Calculated properties

## Ir(111), with a quarter layer of O in fcc hollows (2×2), band of the C-C stretch of CH bonded to two C and Ir (mixed with the bend of CH bonded to two C and Ir; the lower in wavenumber of 2 such; one mode per cell) at the reacting site after the step RuCp2 → Ru(C5H5)* + C5H5*, 1.0 nm² cell
DFT-PBEsol results
remark: not checked against measurements; the product may have lower forms
IR band intensity per simulation cell (electric field along the surface normal): 0.1 km/mol

## amorphous In-Ga-O with In:Ga = 1:5, O atom (of a hydroxyl; neighbours Ga at 1.86 Å (which has 4 O), In at 2.32 Å (4 O); H at 0.989 Å; 0.99 Å from the defect) at interstitial H (charge -1; as a hydroxyl; nearest metals Ga at 2.4 Å, In at 2.6 Å, Ga at 2.7 Å, Ga at 2.9 Å and Ga at 2.9 Å)
HSE06 on r2SCAN geometries results
remark: such values missed their lab check; a learned potential made the glass; metals trap two of the electrons, and in HSE06 such forms are almost never as stable as charge +1
NQCC C_Q for ¹⁷O: 6.31 MHz
electric field gradient asymmetry parameter: 0.67

## Ag monomer on Au(100)
r2SCAN+rVV10 results
remark: this method missed its lab check on metal adatoms
E_ad, free-atom reference (negative for exothermic adsorption): -2.921 eV

## amorphous In-Zn oxide (In:Zn = 5:1), O atom (bonded to 1 In and 3 Zn; 3.23 Å from the defect) at an O vacancy (charge 0; the missing O was bonded to 1 In and 2 Zn; nearest metals Zn at 1.6 Å, Zn at 1.6 Å, In at 1.8 Å, In at 3.1 Å and In at 3.6 Å)
HSE06 on r2SCAN geometries results
remark: such values missed their lab check; a learned potential made the glass
NQCC C_Q for ¹⁷O: 3.11 MHz